clean Si(100)-p(2×2) with buckled dimers, band of the rock of CH3 bonded to Si (the highest in wavenumber of 3 such; 3 modes per cell) at the reacting site after the step SiMe3(NMe2) → SiMe3* + NMe2*, 1.2 nm² cell
functional: PBEsol
remark: the product may have lower forms
ω_harm (intensity-weighted mean): 814 cm-1

amorphous SiO₂ with a surface OH density of 4.1 nm⁻², band of the Si-O stretch of OH bonded to Si (mixed with the motion of the slab's own bonds; bend of OH bonded to Si; 6 modes per cell) at the reacting site before the step O-H* + O-MoCl4* → (O)2MoCl3* + HCl (earlier: MoCl5 binds at O-H and loses Cl as HCl), 1.5 nm² cell
functional: PBEsol
remark: such values missed their lab check in r2SCAN+rVV10; one small patch, and a learned potential made the glass
ω_harm (intensity-weighted mean): 981 cm-1

β-phase Si₃N₄ (0001) surface with areal densities of 6.0 NH₂/nm² and 6.0 NH/nm², band of the bend of NH bonded to two Si (mixed with the antisymmetric Si-N stretch of NH bonded to two Si; the 2nd highest in wavenumber of 3 such; one mode per cell) at the reacting site after the step Mo(CO)6 → Mo(CO)5* + CO, 1.5 nm² cell
functional: rev-vdW-DF2
remark: such values missed their lab check in r2SCAN+rVV10; the product may have lower forms
vibrational frequency in the harmonic approximation: 1131 cm-1

monoclinic HfO2 (P21/c), vacancy of O next to interstitial H, charge -1, at a 4-fold site of O, C1 symmetry, local vibrational mode: the highest of 3
functional: PBEsol at r2SCAN's lattice
vibrational frequency in the harmonic approximation: 1417 cm-1

OH-terminated α-Al₂O₃(0001) with 15.3 bridging OH nm⁻², band of the bend of OH bonded to two Al (the highest in wavenumber of 5 such; one mode per cell) at the reacting site after the step O-H* + MoCl5 → O-MoCl4* + HCl, 1.4 nm² cell
functional: rev-vdW-DF2
remark: such values missed their lab check in r2SCAN+rVV10; the product may have lower forms
vibrational frequency in the harmonic approximation: 955 cm-1